First-principles data

HISS predicts that fluorine interstitial defect in a-In-Zn-O, In/Zn = 5/1 (at a site where it rests at charge -1 as a fluoride ion, with F bonded to In at 2.29 Å, Zn at 2.30 Å, In at 2.35 Å, In at 2.65 Å, Fermi level at the conduction band minimum, against ½F2) (remark: a learned potential made the glass; not checked against measurements; one site in one model) has an energy of formation for charge state -1 of -3.72 eV.

rev-vdW-DF2 gives RuCp adsorbed on Ru(0001) (remark: this method missed its lab check) an energy of formation from Ru(s), CH4(g) and H2(g) of 4.95 eV.

r2SCAN+rVV10//rev-vdW-DF2 gives CH3C(O)CHC(CH2)O/Cu(111) (remark: the same calculation in rev-vdW-DF2 missed its lab check) a formation energy relative to CH4(g), H2O(g) and H2(g) of 5.83 eV.

r2SCAN+rVV10//rev-vdW-DF2 gives cyclo[CCCHCH(O)CHCH] adsorbed on Mo(110) (remark: the same calculation in rev-vdW-DF2 missed its lab check; some starts fell apart, so it may be short-lived) a formation energy relative to H2O(g), CH4(g) and H2(g) of 5.50 eV.

RPBE//rev-vdW-DF2 gives CH3NH on Al-terminated Al3Ta(110) (remark: the same calculation in rev-vdW-DF2 missed its lab check) a formation energy relative to CH4(g), NH3(g) and H2(g) of 0.34 eV.

RPBE//rev-vdW-DF2 gives atomic Al adsorbed on Rh(211) (remark: the same calculation in rev-vdW-DF2 missed its lab check) a ΔEf (reference: Al(s)) of -1.81 eV.

r2SCAN meta-GGA gives fluorine interstitial in a-InGaZnO4 (site occupied as fluoride at defect charge -1, F bound 2.16 Å from Zn and 2.24 Å from In, electron chemical potential at the CBM, ½F2 reference state) (remark: a learned potential made the glass; not checked against measurements; one site in one model) an energy of formation for charge state -1 of -3.19 eV.

r2SCAN meta-GGA gives the nitrogen-on-oxygen substitutional defect in amorphous indium-gallium-zinc oxide (In:Ga:Zn molar ratio of 2:1:1) (oxygen position formerly bound to gallium (1.87 Å) and indium (2.10, 2.25 Å), electron chemical potential at the CBM, atomic references ½N2 and ½O2) (remark: a learned potential made the glass; not checked against measurements, and a related check on crystals missed; a single hole may be bound too weakly; one site in one model) an energy of formation for charge state 0 of 4.46 eV.

HISS predicts that amorphous gallium zinc oxide (2:1 Ga:Zn) with one O replaced by Cl (for EF at the conduction band minimum and ½Cl2 and ½O2 reservoirs, at the oxygen site formerly bound to gallium at 1.84, 1.86 and 1.87 Å) (remark: a learned potential made the glass; not checked against measurements; one site in one model) has an energy of formation for charge state +1 of 4.30 eV.

r2SCAN meta-GGA gives O_i point defect near the interface of a-Al2O3 on a-InGaZnO4 (5.3 Å into the amorphous InGaZnO4 from interface 2, bonded to 1 Ga + 1 O + 1 Zn at charge +2, bonded to 1 Ga + 2 In at charge -2, Fermi level at the VBM of amorphous InGaZnO4, against O2 molecules) (remark: one site in one model; not checked against measurements) a formation energy for a defect charge of +1 of 0.39 eV, a formation energy for a defect charge of 0 of 1.00 eV and a formation energy for a defect charge of -1 of 2.10 eV.

r2SCAN+rVV10//rev-vdW-DF2 gives H/CoSi(100) (Co/Si termination, Si precoverage 13.7 nm⁻²) (surface cell area 1.17 nm²) (remark: the same calculation in rev-vdW-DF2 missed its lab check on clean surfaces; the slab's lower magnetic state isn't used) a formation energy referenced to gas-phase H2 of -0.54 eV and an E_ads − E_ads(clean surface), positive if weaker of -0.26 eV.

HSE06 hybrid DFT gives oxygen vacancy (V_O) close to the interface between amorphous HfO2 and amorphous Al2O3 (z = 4.2 Å into a-Al2O3 (z = 0 at interface 2), bonding neighbors: 3 Al, EF = 0 at the a-HfO2 VBM, O2 molecules as chemical potential reference) (remark: one site in one model; a nearby site is lower; a lower state of another sort isn't counted; a lower structure may be missing; not checked against measurements) a formation energy for a defect charge of +2 of -1.09 eV.